Simulation summary

When Pa3Sb (Pm-3m) is calculated with DFT-r2SCAN, the total magnetic moment per atom is 0.00 μB/atom. We ran DFT-r2SCAN on TaTiSi (Fddd) and found that its bulk modulus B is 190 GPa. We ran DFT-r2SCAN on GaIn2Cu3Te6 (C2) and found that its LTC in the direction of easiest heat flow at 300 K from the phonon Boltzmann equation at the r2SCAN level is 6.91 W/(m·K). We ran r²SCANh, of the electrons alone, at long wavelengths on AlGa2N3 (Imm2) and found that its birefringence magnitude is 0.004 and its refractive index (RI) is 2.193. We ran DFT-r2SCAN on Ca4Te3S (P-4m2) and found that its r2SCAN high-frequency relative permittivity is 4.49. When Ga7BN8 (Cm) is calculated with DFT-r2SCAN, the static εr is 10.5. When orthorhombic NbCaO3 is calculated with r²SCAN, from the Fermi surface, the average plasma frequency ωp is 4.05 eV. When Ba2MnV2O9H (P2_1/m) is calculated with r²SCAN+U, the density is 4.66 g/cm^3 and the ΔE vs. competing phases is -21 meV per atom. We ran r²SCAN+U on Ni6O7 (P-1) and found that its volume is 9.5 Å³/atom. We ran DFT-HSE06 on AlSm3S6 (Cmc2_1) (remark: 4f levels left out) and found that its calculated band-gap energy is 3.04 eV. We ran DFT-r2SCAN on a (010)-oriented surface of PtRb2O2 (Immm) and found that its E_surf is 0.60 J m-2. We ran DFT-r2SCAN on the (11-22) surface of BaSb2O6 (P-31m) and found that its E_surf is 0.95 J m-2.